First-principles data

TiSSe, 2D sheet by DFT-PBE (remark: doubtful: differences from other cells or methods may come from unequal k-meshes, smearings or other settings) -> average in-plane Young's modulus Y_2D 67.15 N/m
Bi3TiTe6, sheet by DFT-PBEsol -> DOS within ~0.2 eV of E_F 0.529 states/eV per atom, largest on-site spin moment 0.813 μB
scandium aluminate (ScAlO3) (space group R32), biaxially strained by +1.5% in the (11-20) plane by DFT-PBEsol -> energy relative to the unstrained structure 4.782 meV atom⁻¹, average in-plane stress (σ_xx + σ_yy)/2 (tensile > 0) 5.165 GPa
Li2TaNbO6 (space group R3), uniaxial [1-100] strain of +0.8% by DFT-PBEsol -> energy relative to the unstrained structure 0.257 meV atom⁻¹, σ (uniaxial, tension positive) 1.502 GPa